Computed values

Calculations on tetragonal SrMg4Ag2 [#136] with DFT (r2SCAN) yield a density ρ of 4.01 g/cm3, an energy relative to competing phases of -16 meV atom⁻¹, a cohesion energy of 2.26 eV/atom and a N(E_F) of 0.40 per eV per atom.
With r2SCAN+rVV10, we obtain for orthorhombic Sn2Sb2Se5 [#62] a density ρ of 5.88 g/cm3, an energy relative to competing phases of 20 meV atom⁻¹ and a cohesion energy of 3.25 eV/atom.
Calculations on rhombohedral BaNb2V2O11 [#166] with DFT (r2SCAN) yield a density ρ of 3.96 g/cm3, an energy relative to competing phases of -17 meV atom⁻¹ and a cohesion energy of 6.35 eV/atom.
Calculations on Gd2WO6 [P212121] with DFT (r2SCAN) yield a density ρ of 8.15 g/cm3, an energy relative to competing phases of 8 meV atom⁻¹ and a cohesion energy of 6.91 eV/atom.
Calculations on orthorhombic HfNiSi [#62] with DFT (r2SCAN) yield a density ρ of 10.18 g/cm3, an energy relative to competing phases of -44 meV atom⁻¹, a cohesion energy of 6.14 eV/atom and a N(E_F) of 0.12 per eV per atom.
With DFT (r2SCAN), we obtain for orthorhombic SrSnS3 [#62] a density ρ of 4.37 g/cm3, an energy relative to competing phases of 4 meV atom⁻¹ and a cohesion energy of 4.06 eV/atom.
With r2SCAN+rVV10, we obtain for monoclinic Ca2Cl3F [#15] a density ρ of 2.69 g/cm3 and a cohesion energy of 4.67 eV/atom.
Calculations on monoclinic Sr7W4O19 [#12] with r2SCAN+rVV10 yield a density ρ of 7.01 g/cm3, an energy relative to competing phases of -14 meV atom⁻¹ and a cohesion energy of 6.39 eV/atom.